- HgCd4S4Se (space group R3m, #160): r2SCAN meta-GGA effective mass of electrons 0.09 m_0
- Al4InSb5 (space group I-4m2, #119): r2SCAN+D3(BJ) effective mass of electrons 0.30 m_0
- Cd3MgTe2S2 (space group Fmm2, #42): r2SCAN meta-GGA effective mass of electrons 0.16 m_0
- SrNa2AsF (space group P4/mmm, #123): AK13 effective mass of electrons 0.38 m_0
- CdAt2 (space group I-42d, #122): rev-vdW-DF2 effective mass of electrons 0.18 m_0
- Na2KP (space group Pmmn, #59): GGA-PBEsol (remark: doubtful: the gap is so narrow that the bands may be inverted) effective mass of electrons 0.09 m_0
- Sr6AsP3 (space group Cm, #8): GGA-PBEsol effective mass of electrons 0.43 m_0
- CsRb5OTe2 (space group Cm): AK13 effective mass of electrons 0.87 m_0
- Mg5SrN2Sb2 (space group I4/mmm, #139): rSCAN effective mass of electrons 0.12 m_0
- NaHfZrN3 (space group C2/m): r2SCAN+D3(BJ)-ATM (remark: doubtful) effective mass of electrons 0.72 m_0
- AlGa3InAs5 (space group Imm2, #44): GGA-PBEsol effective mass of electrons 0.03 m_0
- Cd4Se2STe (space group Pm, #6): GGA-PBEsol (remark: doubtful: the gap is so narrow that the bands may be inverted) effective mass of electrons 0.05 m_0
- BiCaS2Br (space group C2/m, #12): DFT-LDA effective mass of electrons 0.36 m_0
- As4Se3Te3 (space group Cm, #8): PBEsol+D3(BJ) (remark: doubtful: the gap is so narrow that the bands may be inverted) effective mass of electrons 0.12 m_0
- LuH2S2Cl (space group P21/m, #11): mBJ effective mass of electrons 0.76 m_0
- Ac2NSeI (space group C2/m): r2SCAN meta-GGA effective mass of electrons 0.39 m_0
- CsNa2BN2 (space group I4/mmm): MS1 effective mass of electrons 0.37 m_0
- Al2In2P3Sb (space group Pmm2, #25): SCAN effective mass of electrons 0.14 m_0
- CdNa2Br4 (space group Cmmm, #65): GGA-PBEsol effective mass of electrons 0.36 m_0
- TlKRb2Cl4 (space group P2/m, #10): r2SCAN meta-GGA effective mass of electrons 0.67 m_0
- Sr2PbO4 (space group P21/m): r2SCAN meta-GGA effective mass of electrons 0.53 m_0
- BeAu2I3Br (space group Cm): GGA-PBEsol effective mass of electrons 0.23 m_0
- Sr2HfS4 (space group I4/mmm): optPBE-vdW effective mass of electrons 0.26 m_0
- Ba6SeSTe4 (space group C2/m, #12): GGA-PBEsol (remark: doubtful) effective mass of electrons 0.37 m_0
- Al3YO6 (space group R-3, #148): r2SCAN meta-GGA effective mass of electrons 0.46 m_0
- Cs3HF2 (space group P-3m1): MS0 effective mass of electrons 0.53 m_0
- InZnCsBr2Cl4 (space group C2, #5): DFT-LDA effective mass of electrons 0.56 m_0
- KAlPH (space group P63mc): GGA-PBEsol effective mass of electrons 0.42 m_0
- ScLi2BS4 (space group I-4, #82): GGA-PBEsol effective mass of electrons 1.10 m_0
- GaMg2AsN4 (space group Pmn21, #31): DFT-LDA effective mass of electrons 0.23 m_0
- YIn2Sc2N5 (space group R3m, #160): DFT-LDA effective mass of electrons 0.54 m_0
- Ba2SeH2 (space group P-3m1, #164): r2SCAN+D4 effective mass of electrons 0.66 m_0